DFT results

Task: estimate the DFT-HSE06 result for wurtzite BP (uniaxial [0001] strain of +1.6%, laterally clamped).
Answer: calculated band gap 1.8 eV
As measured, unstrained BP (zincblende, F-43m) has a band gap of 2.1 eV (300 K).

Q: What does DFT-HSE06 give for NbNiAs (P-62m)?
A: The density of states within about 0.2 eV of the Fermi level is 0.418 states/eV per atom.

Q: What does HISS give for Ga₂InBAs₃P (Cm, #8)?
A: The calculated band gap is 1.1 eV.

Task: estimate the DFT-r2SCAN result for Ga₂InN₃ (I4̄m2, #119).
Answer: lattice constant a 3.290 Å, lattice constant c 14.12 Å, density 6.439 g/cm³, mean distance to the nearest neighbour 1.996 Å, shortest distance from N to its first shell of neighbours 1.966 Å and longest distance from N to its first shell of neighbours 2.138 Å

Q: What does EAM (force field) give for Cu₃Ag₂ (C2/m, #12)?
A: The volume is 14 Å³/atom.

Q: What does DFT-PBEsol give for TaSc₃O₇ (C222₁, #20)?
A: The lowest optical phonon at the zone centre (negative if imaginary) is -63.87 cm⁻¹, the mean electronic relative permittivity is 5.151 and the long-wavelength refractive index (mean over directions) is 2.270.

Q: What does PET-OMAD-S (machine-learned potential) give for Cd₃Nb (Pm3̄m, #221)?
A: The bulk modulus is 108 GPa.

Task: estimate the DFT-HSE06 result for Cd₅S₃SeTe (R3m, #160).
Answer: mean electron effective mass 0.13 m_e

Q: What does DFT-PBEsol give for SnZrRa₂O₆ (Fm3̄m, #225) ((001) plane strained biaxially by -1%)?
A: The volume is 15 Å³/atom.

Q: What does DFT-r2SCAN give for BaAlSiF (P4/nmm)?
A: The formation energy is -1.8 eV/atom.

Task: estimate the AM05 result for Al₂SrS₄ (Cccm, #66).
Answer: calculated smallest direct gap 3.991 eV

Q: What does SevenNet-l3i5 (machine-learned potential) give for Cd₂Li₂PSb (R3m, #160)?
A: The elastic constant C44 is 16.94 GPa, the Poisson's ratio (Hill average) is 0.319, the longitudinal speed of sound in a polycrystal is 3.607 km/s, the transverse speed of sound in a polycrystal is 1.861 km/s and the elastic Debye temperature is 221.0 K.

Task: estimate the DFT-HSE06 result for ordered Mg₀.₅Hg₀.₅S (P4̄m2, #115).
Answer: calculated smallest direct gap 2.111 eV

Q: What does MS1 give for ZrLa₂MgO₆ (C2/m, #12) (remark: doubtful)?
A: The hole mass (harmonic mean over directions) is 2.003 m_e.

Q: What does optB88-vdW give for BaRbP (P6₃/mmc, #194)?
A: The formation energy is -0.8 eV/atom.

Q: What does HSEsol give for SnLiIn (F4̄3m, #216)?
A: The density of states within about 0.2 eV of the Fermi level is 0.376 states/eV per atom and the mean Fermi velocity is 12.61 10⁵ m/s.

Q: What does MS1 give for L11 CuPt (R3̄m, #166) ((112̄0) plane strained biaxially by +1.5%)?
A: The volume is 14 Å³/atom.

Q: What does DFT-HSE06 give for Al₂HgSe₄ (P4̄2m, #111)?
A: The calculated smallest direct gap is 1.988 eV.

Task: estimate the r2SCAN+rVV10 result for Ta₄ON (I4̄m2, #119) (remark: doubtful: it includes the strain energy of another functional's geometry).
Answer: formation energy -1.2 eV/atom

Q: What does DFT-PBEsol give for CsKPdH2 (I4mm) (remark: without LO-TO splitting)?
A: The highest zone-center phonon frequency is 1711 cm-1.

Task: estimate the DFT-PBEsol result for Ga₂SeTe₂ (Imm2, #44) (ε_biax = +3% in the (001) plane, all other strains zero) (remark: doubtful).
Answer: mean electronic relative permittivity 9.850 and long-wavelength refractive index (mean over directions) 3.139

Q: What does BLYP give for LiBSe₂ (I4̄2d, #122)?
A: The lowest optical phonon at the zone centre (negative if imaginary) is 94.29 cm⁻¹, the mean electronic relative permittivity is 5.971, the long-wavelength refractive index (mean over directions) is 2.444 and the birefringence (extraordinary less ordinary index) is 0.053.

Q: What does PBEsol+DMFT give for bcc Mo ((110) plane strained biaxially by -0.8%)?
A: The largest lasting moment of a d shell in the paramagnet is 0.056 μB, the largest instantaneous moment of a d shell is 1.745 μB and the mass enhancement of the quasiparticles is 1.101.

Task: estimate the DFT-r2SCAN result for Zn₂HgMg₂Te₅ (R3m, #160) (P = 2 GPa) (remark: without LO-TO splitting).
Answer: highest zone-center phonon frequency 300 cm-1

Task: estimate the r2SCAN50 result for InAlPAs (Cc).
Answer: calculated band gap 4.2 eV

Q: What does DFT-r2SCAN give for ordered Hg₀.₈Mg₀.₂S (R3̄m, #166)?
A: The density is 8.018 g/cm³, the mean distance to the nearest neighbour is 2.716 Å, the lattice constant a is 3.860 Å, the lattice constant c is 47.52 Å and the mean distance from the Hg site to its 6 nearest neighbours is 2.757 Å.

Task: estimate the DFT-HSE06 result for CuSrAs (P6₃/mmc, #194).
Answer: formation energy -0.9 eV/atom

Q: What does SCAN give for Zr₃GeO₈ (P4̄3m, #215)?
A: The formation energy is -3.4 eV/atom.

Q: What does DFT-PBEsol give for Pt₂Zr₂Ca (I4/mmm, #139)?
A: The bulk modulus is 116 GPa.

Q: What does M06-SX give for Sn₂ZnMgAs₄ (Pc, #7)?
A: The calculated smallest direct gap is 1.165 eV.

Task: estimate the DFT-r2SCAN result for 4H-SiC (P63mc) (-1% biaxial strain in the (10-10) plane).
Answer: lattice constant c 9.973 Å, density 3.280 g/cm³, mean distance to the nearest neighbour 1.872 Å, shortest distance from C to its first shell of neighbours 1.871 Å, longest distance from C to its first shell of neighbours 1.881 Å and strain normal to the (10-10) plane 0.309 %
Measurements on unstrained SiC (4H, P63mc) find a = 3.073, c = 10.05 Å and a density of 3.22 g/cm³ (298 K, from lattice parameters).

Q: What does PET-MAD-S 1.6 (machine-learned potential) give for CuPdSc (I4mm, #107)?
A: The shear modulus (Hill average) is 43.35 GPa, the Young's modulus (Hill average) is 114.0 GPa, the elastic constant C11 is 126.9 GPa, the elastic constant C12 is 90.37 GPa, the elastic constant C13 is 81.01 GPa and the elastic constant C33 is 172.9 GPa.